Computed values

## rhombohedral Zn<sub>2</sub>PI [R3m, no. 160], sheet, 3-layer slab
PBE+D3(BJ) results
computed energy band gap: 0.98 eV